melt-quenched amorphous Hf<sub>24.4</sub>Al<sub>6.5</sub>Zr<sub>3.4</sub>O<sub>65.6</sub>; r²SCAN+rVV10 (remark: a learned potential made the glass); Cahill-Pohl minimum thermal conductivity at 300 K 0.98 W/(m K); Cahill-Pohl minimum thermal conductivity at high temperature 1.1 W/(m K); longitudinal speed of sound 5.16 km/s; transverse speed of sound 2.65 km/s
melt-quenched amorphous SbSeS (atomic ratio Sb:Se:S = 5:61:34); r²SCAN+rVV10 (remark: a learned potential made the glass; its conductivities tend to be high); Cahill-Pohl minimum thermal conductivity at 300 K 0.25 W/(m K); Cahill-Pohl minimum thermal conductivity at high temperature 0.25 W/(m K); longitudinal speed of sound 2.13 km/s; transverse speed of sound 1.12 km/s
melt-quenched amorphous GeTeSe (atomic ratio Ge:Te:Se = 34:37:29); r²SCAN+rVV10 (remark: a learned potential made the glass; its conductivities tend to be high); Cahill-Pohl minimum thermal conductivity at 300 K 0.27 W/(m K); Cahill-Pohl minimum thermal conductivity at high temperature 0.27 W/(m K); longitudinal speed of sound 2.37 km/s; transverse speed of sound 1.27 km/s
amorphous Al57Bi43 oxide; r²SCAN+rVV10 (remark: a learned potential made the glass); Cahill-Pohl minimum thermal conductivity at 300 K 0.78 W/(m K); Cahill-Pohl minimum thermal conductivity at high temperature 0.84 W/(m K); longitudinal speed of sound 4.14 km/s; transverse speed of sound 2.31 km/s
amorphous Hf64La36 oxide; r²SCAN+rVV10 (remark: a learned potential made the glass); Cahill-Pohl minimum thermal conductivity at 300 K 0.81 W/(m K); Cahill-Pohl minimum thermal conductivity at high temperature 0.89 W/(m K); longitudinal speed of sound 4.55 km/s; transverse speed of sound 2.34 km/s
melt-quenched amorphous GeSiS (atomic ratio Ge:Si:S = 48:16:36); r²SCAN+rVV10 (remark: a learned potential made the glass; its conductivities tend to be high); Cahill-Pohl minimum thermal conductivity at 300 K 0.57 W/(m K); Cahill-Pohl minimum thermal conductivity at high temperature 0.60 W/(m K); longitudinal speed of sound 4.09 km/s; transverse speed of sound 2.36 km/s
melt-quenched amorphous Si<sub>31.5</sub>Sr<sub>2.7</sub>O<sub>65.8</sub>; r²SCAN+rVV10 (remark: a learned potential made the glass); Cahill-Pohl minimum thermal conductivity at 300 K 0.98 W/(m K); Cahill-Pohl minimum thermal conductivity at high temperature 1.1 W/(m K); longitudinal speed of sound 5.62 km/s; transverse speed of sound 3.32 km/s
melt-quenched amorphous Zr<sub>17.8</sub>Bi<sub>13.1</sub>Ti<sub>4.6</sub>O<sub>64.5</sub>; r²SCAN+rVV10 (remark: a learned potential made the glass); Cahill-Pohl minimum thermal conductivity at 300 K 0.77 W/(m K); Cahill-Pohl minimum thermal conductivity at high temperature 0.83 W/(m K); longitudinal speed of sound 4.24 km/s; transverse speed of sound 2.27 km/s
melt-quenched amorphous BCN:H (18 at.% B, 60 at.% C, 17 at.% N and 5 at.% H, 2.467 g/cm3); r²SCAN+rVV10 (remark: a learned potential made the glass); Cahill-Pohl minimum thermal conductivity at 300 K 1.9 W/(m K); Cahill-Pohl minimum thermal conductivity at high temperature 3.7 W/(m K); longitudinal speed of sound 12.1 km/s; transverse speed of sound 7.10 km/s
melt-quenched amorphous GePTeS (atomic ratio Ge:P:Te:S = 13:10:37:40); r²SCAN+rVV10 (remark: a learned potential made the glass; the alloy has partly unmixed; its conductivities tend to be high); Cahill-Pohl minimum thermal conductivity at 300 K 0.29 W/(m K); Cahill-Pohl minimum thermal conductivity at high temperature 0.29 W/(m K); longitudinal speed of sound 2.43 km/s; transverse speed of sound 1.34 km/s
melt-quenched amorphous GeSbSeS (atomic ratio Ge:Sb:Se:S = 41:7:28:24); r²SCAN+rVV10 (remark: a learned potential made the glass; its conductivities tend to be high); Cahill-Pohl minimum thermal conductivity at 300 K 0.37 W/(m K); Cahill-Pohl minimum thermal conductivity at high temperature 0.38 W/(m K); longitudinal speed of sound 2.87 km/s; transverse speed of sound 1.58 km/s
melt-quenched amorphous SiC<sub>0.515</sub> (2.531 g/cm3); r²SCAN+rVV10 (remark: a learned potential made the glass); Cahill-Pohl minimum thermal conductivity at 300 K 1.3 W/(m K); Cahill-Pohl minimum thermal conductivity at high temperature 1.8 W/(m K); longitudinal speed of sound 8.80 km/s; transverse speed of sound 5.50 km/s
melt-quenched amorphous Hf<sub>31</sub>Si<sub>2.3</sub>O<sub>66.7</sub>; r²SCAN+rVV10 (remark: a learned potential made the glass); Cahill-Pohl minimum thermal conductivity at 300 K 0.87 W/(m K); Cahill-Pohl minimum thermal conductivity at high temperature 0.95 W/(m K); longitudinal speed of sound 4.49 km/s; transverse speed of sound 2.34 km/s
melt-quenched amorphous Si<sub>30.4</sub>Ca<sub>7.2</sub>Al<sub>4.6</sub>O<sub>23.7</sub>N<sub>34.1</sub>; r²SCAN+rVV10 (remark: a learned potential made the glass); Cahill-Pohl minimum thermal conductivity at 300 K 1.4 W/(m K); Cahill-Pohl minimum thermal conductivity at high temperature 1.9 W/(m K); longitudinal speed of sound 8.18 km/s; transverse speed of sound 4.64 km/s
amorphous Si37As33Se30; r²SCAN+rVV10 (remark: a learned potential made the glass; its conductivities tend to be high); Cahill-Pohl minimum thermal conductivity at 300 K 0.43 W/(m K); Cahill-Pohl minimum thermal conductivity at high temperature 0.44 W/(m K); longitudinal speed of sound 3.30 km/s; transverse speed of sound 1.88 km/s
amorphous Sb39Ge5Se56; r²SCAN+rVV10 (remark: a learned potential made the glass; its conductivities tend to be high); Cahill-Pohl minimum thermal conductivity at 300 K 0.26 W/(m K); Cahill-Pohl minimum thermal conductivity at high temperature 0.27 W/(m K); longitudinal speed of sound 2.27 km/s; transverse speed of sound 1.21 km/s